First-principles data

With rev-vdW-DF2, we obtain for the dissociation of adsorbed BH3 into BH2* and H* on Ru(0001) bearing 1.3 hexafluoroacetylacetonate per nm² (1.59 nm² cell, hfac: hexafluoroacetylacetonate) a B-H bond length in the transition state (breaking bond) of 2.18 Å, a TS imaginary mode frequency with a frozen slab (absolute value) of 297 cm⁻¹, a Bader charge on the adsorbate in the transition state (net) of -0.22 e and a ΔE_ZPE‡ for the forward reaction of -0.10 eV.